DFT results

r²SCAN+U gives Ca3Co16SnO32 in R3m a magnetic moment of 0.00 μB/atom.